Simulation summary

| formula | system | method | remark | relative energy at path length s = 5.2 Å (initial state taken as zero) [meV per 4-atom cell] |
|---|---|---|---|---|
| SnS-type monolayer of Si<sub>2</sub>STe (Si and S above, Si and Te below) | uniform polarization reversal at fixed lattice, s is the path length over all atoms | r2SCAN+rVV10 | not checked against measurements; the gap closes away from the polar form, so it's sensitive to the k-mesh | 0.0 |